formula	case	theory	remark	result
1L antimonene on a Ru(0001) electrode	-	r2SCAN+rVV10	-	energy per unit area to separate the interface into unrelaxed slabs 1.896 J m-2; vertical distance between the monolayer and the surface 2.408 Å; WF of the contact 5.119 eV; vacuum-level shift ΔE_vac upon sheet adsorption -0.690 eV
Ru3V/a-SiO2 stack	-	r2SCAN with HSE06 band edges	a learned potential made the glass; doubtful	Φ_Bp 4.942 eV
Ti(0001)/diamond-structured C(111) stack	-	r2SCAN+rVV10 with HSE06 band edges	-	Φ_Bn 3.98 eV
TiAl3/O-terminated diamond(001) interface	-	r²SCAN	-	interfacial energy γ -4.60 J m-2
Cu3Au(111)/C54-structured TiSi2(010) stack	-	r2SCAN+rVV10	-	work of separation (WoS) 2.85 J m-2; W_adh (upper limit 2 × metal surface energy) 2.85 J m-2; Young contact angle θ_Y 41 degrees; interface distance d_int 1.51 Å
Mo3S4/InAs(001) interface	-	r2SCAN with HSE06 band edges	this method failed its lab check	Φ_Bn -0.54 eV; Φ_Bp 0.79 eV
film of YSe(100) on tetragonal PbTiO3(100)	-	r2SCAN+rVV10	-	minimum interfacial distance 2.33 Å; interface dipole -0.56 eV
GaAs0.4375Sb0.5625/InAs on AlP0.3125Sb0.6875(001)	-	HSE06 + SOC	-	CBO (InAs − GaAs0.4375Sb0.5625) -0.606 eV; VBO (GaAs0.4375Sb0.5625 − InAs) 0.322 eV; calculated band gap of GaAs0.4375Sb0.5625 0.603 eV; calculated band gap of InAs 0.318 eV
film of LaRhO3(001) on GaAs(110)	-	r2SCAN+rVV10	-	work of interfacial separation 1.81 J m-2; minimum interfacial distance 1.89 Å; interface dipole -0.53 eV
Ge/Ga0.6875In0.3125P interface on Ge(110)	-	HSE06 + SOC	-	VBO (Ge − Ga0.6875In0.3125P) 0.965 eV; calculated band gap of Ge 0.716 eV; calculated band gap of Ga0.6875In0.3125P 1.926 eV
film of MoP2(010) on MoGe2(001)	-	r2SCAN+rVV10	-	work of interfacial separation 2.64 J m-2; minimum interfacial distance 2.21 Å; contact potential across the interface 0.63 eV
LaP(100)/AlN(10-10) stack	-	r2SCAN+rVV10 with HSE06 band edges	-	VBO (LaP − AlN) 2.25 eV; CBO (LaP − AlN) -3.32 eV
film of Ti5Se4(100) on ScF3(110)	-	r2SCAN+rVV10	this method failed a lab check: work of separation	work of interfacial separation 0.83 J m-2
film of Mo3Si(110) on rhombohedral GeTe(11-20)	-	r2SCAN+rVV10	-	minimum interfacial distance 2.59 Å; interface dipole -0.94 eV
Ho/In2AsP(001) interface	-	r²SCAN	-	interfacial energy γ -3.27 J m-2
film of hexagonal C(0001) on SiS2(100)	-	r2SCAN+rVV10	this method failed a lab check: work of separation	work of interfacial separation 0.16 J m-2
2L-LiClO2	-	r2SCAN+rVV10	-	interlayer separation energy 0.286 J m-2; interlayer shear force constant per unit area 31.4 GPa/nm; vdW gap between facing atomic planes 1.287 Å
PtS(110)/AgInTe2(110) stack	-	r2SCAN+rVV10 with HSE06 band edges	-	VBO (PtS − AgInTe2) -0.53 eV; CBO (PtS − AgInTe2) 0.24 eV
P-31m Ta2N(11-2-1) on Cmcm TiSi2(010)	-	r2SCAN+rVV10	-	work of interfacial separation 3.58 J m-2; minimum interfacial distance 2.48 Å; contact potential across the interface 0.07 eV
substitutional As on the Ge site at the GeO2/Ge(111) interface	1.79×10¹⁴ per cm²	r²SCAN	a nearly equal site gives another shift; an idealized interface; this method failed its lab check	dopant segregation energy (interface minus Ge bulk) -0.11 eV
P-6m2 MoP(10-11) on I-42d MgSiAs2(001)	-	r2SCAN+rVV10	this method failed a lab check: work of separation	work of interfacial separation 2.35 J m-2
AlSb0.4375As0.5625/Ga0.375In0.625As interface on InP(001)	-	HSE06 + SOC	-	CBO (Ga0.375In0.625As − AlSb0.4375As0.5625) -0.911 eV; VBO (AlSb0.4375As0.5625 − Ga0.375In0.625As) -0.106 eV; calculated band gap of AlSb0.4375As0.5625 1.553 eV; calculated band gap of Ga0.375In0.625As 0.536 eV
film of CuBSe2(110) on RbLuS2(10-14)	-	r2SCAN+rVV10	-	work of interfacial separation 0.34 J m-2; minimum interfacial distance 2.25 Å; interface dipole 0.61 eV
β-Ga1.25Al0.75O3/β-Ga2O3 interface on β-Ga1.25Al0.75O3(001)	-	a dielectric-dependent hybrid + SOC	this method failed a lab check: barrier for holes	VBO (β-Ga1.25Al0.75O3 − β-Ga2O3) -0.039 eV